Calculations on the aqueous cleavage of the In-N bond of In(OH)2(H2O)-NHIn(OH)2(H2O) (a cluster model of InN) by HF (3 further explicit waters, etchant at 1 mol/L, a path on which the metal first binds the new group) with ωB97M-V/C-PCM//B3LYP-D4 (remark: this method missed its lab check; the change with temperature is unreliable; the metal has fewer neighbors than in many solids, so may react far more easily than its film; the metal may hold too few waters; ωB97M-V's barriers on metals are below measured ones; forms with a further bridge, which can be much lower, were left out) yield a log10 of the pseudo-first-order Eyring rate constant per bond in s⁻¹ at 80 °C and 1 mol/L etchant of 0.4.

Calculations on the aqueous cleavage of the Sn-O bond of Sn(CH3)(OH)2-OSn(OH)2CH3 (a cluster model of a tin-oxo resist) by two HF (3 further explicit waters, etchant at 1 mol/L, its parts already together, a path on which the metal first binds the new group) with LC-ωPBE-D3(BJ)/SMD//B3LYP-D4 (remark: this method missed its lab check; the change with temperature is unreliable; the metal has fewer neighbors than in many solids, so may react far more easily than its film; the metal may hold too few waters; ωB97M-V's barriers on metals are below measured ones; forms with a further bridge, which can be much lower, were left out) yield a log10 k (Eyring, per bond, k in s⁻¹, 80 °C, 1 M preassociated etchant) of 7.7.

With ωB97M-V/C-PCM//B3LYP-D4, we obtain for the oxidative attack of aqueous H2SO5 on the Si–C bond of the Si(OH)3-CH3 cluster used to model a low-κ organosilicate (3 further explicit waters, etchant at 1 mol/L, its parts already together, multistep oxidation) (remark: this method missed its lab check; the change with temperature is unreliable; probably too high, as this functional overestimates saddles with a long O-O bond) a log10 k (Eyring, per bond, k in s⁻¹, 80 °C, 1 M preassociated etchant) of -13.6 and a log10 k (Eyring, per bond, k in s⁻¹, 130 °C, 1 M preassociated etchant) of -11.6.

With PBE0-D3(BJ)/SMD//B3LYP-D4, we obtain for rupture of the Hf–O linkage of Hf(OH)3-OHf(OH)3 (a molecular model of HfO2) in water on attack by HO2⁻ (whose O–O linkage stays intact) (3 further explicit waters, etchant at 1 mol/L, a path on which the metal first binds the new group) (remark: this method missed its lab check; the change with temperature is unreliable; the metal has fewer neighbors than in many solids, so may react far more easily than its film; the metal may hold too few waters; ωB97M-V's barriers on metals are below measured ones; forms with a further bridge, which can be much lower, were left out) a log10 of the pseudo-first-order Eyring rate constant per bond in s⁻¹ at 80 °C and 1 mol/L etchant of 4.6.

With PBE0-D3(BJ)/SMD//B3LYP-D4, we obtain for the aqueous cleavage of the Si-O bond of Si(OCH3)2(CH2OC(O)(C(CH3)(=CH2)))-OCH3 by OH⁻ (3 further explicit waters, etchant at 1 mol/L, associative path) (remark: this method missed its lab check; the change with temperature is unreliable) a log10 of the pseudo-first-order Eyring rate constant per bond in s⁻¹ at 80 °C and 1 mol/L etchant of 2.2.

Calculations on HF2⁻-induced cleavage in water of the Ge–Si bond in a Ge(OSiH3)2(SiH3)-SiH3 cluster representing SiGe below its native oxide layer (3 further explicit waters, etchant at 1 mol/L, associative path) with PBE0-D3(BJ)/SMD//B3LYP-D4 (remark: this method missed its lab check; the change with temperature is unreliable; rough, as its top isn't a saddle; ωB97M-V's barriers for Ge and SiGe are far above those from measured etch rates) yield a log10 of the pseudo-first-order Eyring rate constant per bond in s⁻¹ at 80 °C and 1 mol/L etchant of -10.6.

With LC-ωPBE-D3(BJ)/SMD//B3LYP-D4, we obtain for the Si–N bond-breaking reaction of Si(NH2)3-N(SiH3)2 (a cluster representing silicon nitride) with F⁻ and NH4⁺ in water (3 further explicit waters, etchant at 1 mol/L, its parts already together, associative path) (remark: this method missed its lab check; the change with temperature is unreliable; probably overstates the barrier, as another protonated group would leave first; ωB97M-V's Si-N barriers are far below those from measured etch rates) a log10 k (Eyring, per bond, k in s⁻¹, 80 °C, 1 M preassociated etchant) of 1.3.

Calculations on the aqueous cleavage of the Si-O bond of Si(CH3)3-OSi(OH)3 (a cluster model of a silylated oxide or low-k film) by OH⁻ with N(CH3)4⁺ (3 further explicit waters, etchant at 1 mol/L, its parts already together, associative path) with r2SCAN-D4/SMD//B3LYP-D4 (remark: this method missed its lab check; the change with temperature is unreliable) yield a log10 k (Eyring, per bond, k in s⁻¹, 80 °C, 1 M preassociated etchant) of -0.4.

With LC-ωPBE-D3(BJ)/SMD//B3LYP-D4, we obtain for the oxidative attack of Br2 on the Si–Si bond of Si(SiH3)2(OH)–SiH3 (a cluster representing silicon) in water (3 further explicit waters, etchant at 1 mol/L, one-step oxidation) (remark: this method missed its lab check; the change with temperature is unreliable) a log10 of the pseudo-first-order Eyring rate constant per bond in s⁻¹ at 80 °C and 1 mol/L etchant of -2.1.

With LC-ωPBE-D3(BJ)/SMD//B3LYP-D4, we obtain for the aqueous cleavage of the Si-O bond of Si(CH3)3-OSi(OH)3 (a cluster model of a silylated oxide or low-k film) by NH3 (3 further explicit waters, etchant at 1 mol/L, direct path with no adduct) (remark: this method missed its lab check; the change with temperature is unreliable) a log10 of the pseudo-first-order Eyring rate constant per bond in s⁻¹ at 80 °C and 1 mol/L etchant of -4.9.

Calculations on the aqueous cleavage of the B-O bond of [B(OH)3-OSiH3]⁻ (a cluster model of borosilicate glass) by H3PO4 (3 further explicit waters, etchant at 1 mol/L, dissociative path) with ωB97M-V/C-PCM//B3LYP-D4 (remark: this method missed its lab check; the change with temperature is unreliable) yield a log10 of the pseudo-first-order Eyring rate constant per bond in s⁻¹ at 80 °C and 1 mol/L etchant of 6.9 and a log10 of the pseudo-first-order Eyring rate constant per bond in s⁻¹ at 160 °C and 1 mol/L etchant of 7.9.

Calculations on H3PO4 attack on SiF3-OB(OH)3⁻, a cluster representing borosilicate glass, with Si–O bond breaking in aqueous medium (3 further explicit waters, etchant at 1 mol/L, associative path) with ωB97M-V/C-PCM//B3LYP-D4 (remark: this method missed its lab check; the change with temperature is unreliable) yield a log10 of the pseudo-first-order Eyring rate constant per bond in s⁻¹ at 80 °C and 1 mol/L etchant of 6.8 and a log10 of the pseudo-first-order Eyring rate constant per bond in s⁻¹ at 160 °C and 1 mol/L etchant of 5.7.